A surface Si atom (bonded to 3 N, and to C of the adsorbate; 0.2 Å below the adsorbate-free surface's top heavy atom) beside reacted SiMe3(NHSiMe3) (split into C5H16NSi2 (on N and Si) and CH3 (on Si)) on bare β-Si3N4(0001) (coverage 0.67 per nm²) was studied in r2SCAN+rVV10 (remark: the surface is metastable, as it has a lower form; other products may be lower), where its shortest bond length Si-N equals 1.74 Å, its longest bond length Si-N equals 1.81 Å and its bond length Si-C (to the adsorbate) equals 1.85 Å. Within HSE06 on r2SCAN geometries, an H atom (neighbours Ga at 1.71 Å (which has 5 O), Ga at 1.82 Å (4 O); nearest O at 2.40 and 2.58 Å) at an O vacancy holding two H (charge 0; as two H on metals; the missing O was bonded to 3 Ga; nearest metals Ga at 1.7 Å, Ga at 1.9 Å, Ga at 2.1 Å, Zn at 2.9 Å and Ga at 3.0 Å) in amorphous Ga-Zn mixed oxide with a molar Ga-to-Zn ratio of 5:1 (remark: such values missed their lab check, which had only other elements; a learned potential made the glass; the sign means little, as η is near 1) is found to have a quadrupole coupling C_Q of ²H of -0.038 MHz and a field-gradient asymmetry η of 0.92. Within DFT (PBEsol), the band of the C-H stretch of CH bonded to two C and W (mixed with the C-H stretch of CH bonded to two C and two W; the 3rd highest in wavenumber of 3 such; one mode per cell) at the reacting site after the step aniline → NHPh* + H* (aniline dissociates at a bond to H) on bare W(110) surface (1.1 nm² cell) (remark: such values missed their lab check in r2SCAN+rVV10; the product may have lower forms) is found to have a harmonic wavenumber of 2945 cm-1. HfCpCl3 adsorbed on Hf/N-terminated HfN(100) was studied in detailed balance with unit sticking on r2SCAN+rVV10//rev-vdW-DF2 (remark: the same calculation in rev-vdW-DF2 missed its lab check on binding energies), where its log10 of the desorption rate constant in s⁻¹ (200 °C) equals -23.4, its log10 of the desorption rate constant in s⁻¹ (300 °C) equals -16.0 and its log10 of the desorption rate constant in s⁻¹ (400 °C) equals -10.9. Within LAK on r2SCAN geometries, an O atom (bonded to 3 Ga at 1.82 to 1.94 Å) (the lower in coupling of 2 such) in amorphous-phase Ga2O3 (defect-free, quenched sample 8) (remark: such values missed their lab check; a learned potential made the glass) is found to have a quadrupole coupling C_Q of ¹⁷O of 3.93 MHz. Within DFT (r2SCAN), an In atom (bonded to 6 O; 3.79 Å from the defect) at an O vacancy holding one H (charge -1; as H on metal; the missing O was bonded to 1 In, 1 Ga and 1 Zn; nearest metals Ga at 1.5 Å, In at 1.9 Å, Zn at 2.4 Å, Ga at 3.4 Å and Ga at 3.6 Å) in amorphous In-Ga-Zn oxide (In:Ga:Zn = 2:1:1) (remark: such values missed their lab check, which had only other elements; a learned potential made the glass; it may ionize in a larger cell; metals trap two of the electrons, and in HSE06 such forms are almost never as stable as charge +1) is found to have a quadrupole coupling C_Q of ¹¹⁵In of 115 MHz and a field-gradient asymmetry η of 0.25. The reaction Ge-Se + HBr → Ge-Br + H-Se of one molecule with one Ge-Se bond in vitreous GeSe2 (mean over 3 typical bonds) was studied in r2SCAN on r2SCAN+rVV10 geometries (remark: barely checked against measurements; a learned potential made the glass; probably about 0.2 eV too low, to judge by coupled cluster on molecules; at some sites the attacked bond doesn't fully break; at some sites a higher saddle may lie on the way), where its transition-state energy (relative to the free gas and the empty glass) equals 1.30 eV and its activation barrier (from the molecule's lowest state beside the bond) equals 0.94 eV. Within binary-encounter-Bethe (BEB) theory on G0W0 levels//ωB97X-D3(BJ), gaseous AlMe3(C2H4) (name: (ethylene)trimethylaluminium) (remark: not checked against measurements) is found to have a total electron-impact ionization cross section at 70 eV of 19.0 Å², a total electron-impact ionization cross section at 100 eV of 18.2 Å², a total electron-impact ionization cross section at 200 eV of 14.0 Å², a total electron-impact ionization cross section at 500 eV of 7.98 Å² and a total electron-impact ionization cross section at 1000 eV of 4.78 Å².